Simulation summary

* Mn$_3$SeTe$_2$ (space group Imm2, no. 44), in the Zn$_3$SeTe$_2$ lattice: DFT (PBE) net moment 2.36 μB/atom